Computed values

| formula | symmetry | theory | remark | mean electron mass [m_e] |
|---|---|---|---|---|
| LiScSe2 | P-3m1 | r²SCAN | - | 0.64 |
| ordered Sn0.2Ge0.8S0.4Te0.6 | Cm | optB86b-vdW | - | 0.14 |
| ordered In0.8Al0.2Sb0.4P0.6 | Cm | r²SCAN | - | 0.07 |
| ordered In0.5Ga0.5Br3 | C2 | HSE06+D3(BJ) | - | 0.91 |
| Ag2MgTe2 | P-3m1 | HSE06 | doubtful | 0.22 |
| AsNbOs | F-43m | HSE06 | - | 0.29 |
| ordered Sc0.4In0.4Al0.2N | C2/m | r²SCAN | - | 0.55 |
| O2RbY | P63/mmc | GGA-PBEsol | - | 0.62 |
| Mg2SiGePSb3 | P1 | r²SCAN | - | 0.39 |
| Br2Cl4Cs2Hf | C2/m | GGA-PBEsol | doubtful | 1.87 |
| Cd2Mg4OSTe4 | C2 | mBJ | - | 0.26 |
| Ge6S2Te3Se | Cm | LDA | - | 0.18 |
| Rb2HOCl | P21/m | GGA-PBEsol | - | 0.42 |
| Ga3In2N7Sc2 | R3m | optPBE-vdW | - | 0.28 |
| ordered In0.2Al0.8Sb0.6As0.4 | R3m | optB88-vdW | - | 0.08 |
| Ag2FH2Rb | I4/mmm | rSCAN | - | 0.54 |
| GaAlPSb | P2221 | LDA | - | 0.11 |
| AgCuIn2Te4 | I-42m | r²SCAN | doubtful: the gap is so narrow that the bands may be inverted | 0.03 |
| ordered Ag2ZnSiSe1.5S2.5 | P1 | GGA-PBEsol | - | 0.16 |
| CsScSeTe | R3m | r²SCAN | - | 0.66 |
| C2SiTi | Cm | GGA-PBEsol | - | 0.61 |
| S3Se2Sn6Te | Cm | HSE06 | - | 0.20 |
| BiLaNa2S4 | P2/m | r²SCAN | doubtful | 0.41 |
| ordered ZrPtGe0.5Si0.5 | R3m | HLE17 | - | 1.04 |
| ordered Zr1.5Ti0.5N2O | Cm | GGA-PBEsol | doubtful | 1.13 |
| GeSSc2 | I-42d | HSE06 | - | 1.23 |
| H3I3S3TiZr2 | Cm | optPBE-vdW | - | 1.34 |
| Cd4Mg2S3Se3 | P3m1 | r2SCAN+D3(BJ)-ATM | - | 0.18 |
| ordered W0.5Mo0.5O2 | R3m | r2SCAN+rVV10 | - | 0.63 |
| NaSr2Nb3O10 | P4/mmm | r²SCAN | - | 0.44 |
| In7As2P5 | R3m | r2SCAN+D3(BJ)-ATM | - | 0.06 |
| GeHfIrLi | F-43m | r²SCAN | - | 0.43 |